First-principles data

Co3V8O24 (space group P-1) / r2SCAN+U / formation energy: -2.06 eV per atom
KNb2O4 (space group Pmmn, orthorhombic) / r²SCAN / formation energy: -2.59 eV per atom